| formula | system | functional | remark | log10 of the forward rate constant in s⁻¹ (200 °C) | log10 of the forward rate constant in s⁻¹ (300 °C) | log10 of the forward rate constant in s⁻¹ (400 °C) | log10 of the reaction probability per collision from the gas (300 °C, if the layer doesn't block it) |
|---|---|---|---|---|---|---|---|
| the reaction Ru(dmbd)(CO)3* → Ru(CH3C(CH)C(CH2)CH3)(CO)3* + H* on Ru(0001) precovered with 10.1 H per nm² | 1.59 nm² cell, dmbd: 2,3-dimethylbutadiene | harmonic transition-state theory on rev-vdW-DF2 | this method missed its lab check on clean surfaces' barriers; the search may have missed a lower arrangement of the layer; may be too fast, as any rise to the separated fragments isn't counted | 7.8 | 8.8 | 9.5 | 0.0 |